ωB97X-D3(BJ) gives the initial complex formed between PtF6 and CH3SH in the gas phase before protolytic cleavage to Pt(CH3S)F5 and HF (triplet) a H-F bond distance (bond that forms during the reaction) of 1.11 angstrom and a Mayer bond order (MBO) of the H–F bond created during the reaction of 0.49.
ωB97X-D3(BJ) predicts that the transition state of the gas-phase protolysis RuOF4 + CH3OH → RuO(CH3O)F3 + HF (singlet path) has a distance between the H and F atoms of the bond being made of 1.18 angstrom and a MBO(H···F) for the bond being formed of 0.46.